Crystal  Symmetry  System  Theory  Result
GaN (gallium mononitride)  -  complex formed by a beryllium substitutional on gallium and a sulfur substitutional on nitrogen (Be_Ga–S_N)  HSE06 hybrid DFT  complex binding energy for (Be_Ga-S_N) (q = 0) formed from Be_Ga (q = -1) + S_N (q = +1) (> 0 is attractive) 1.21 eV
β-tellurium(IV) oxide  Pbca, No. 61  (106)-oriented surface, 0.5 O (out of TeO) termination above Te₀.₅O₀.₅ (out of TeO₂), a half-occupied layer of O, 0.5 O (out of TeO₂), 0.5 Te (out of TeO), a half-occupied layer of TeO, a half-occupied layer of TeO₂, a half-occupied layer of O, a half-occupied layer of O, a half-occupied layer of TeO₂, a half-occupied layer of TeO, Te₀.₅O (out of TeO), TeO₁.₅ (out of TeO₂), O, a half-occupied layer of O, Te₀.₅O₁.₅ (out of TeO₂), TeO₀.₅ (out of TeO) and TeO, from the bulk band edges  r2SCAN+rVV10  VBM depth below vacuum 6.13 eV